crystal & symmetry & method & a-axis lattice constant [angstrom] & crystal density [g/cm3] & average nearest-neighbor distance [angstrom] & average distance from Hg to its 4 nearest neighbors [angstrom] \\
\hline
ordered Zn0.25Hg0.75Te & P-43m & DFT-r2SCAN & 6.459 & 7.256 & 2.735 & 2.841 \\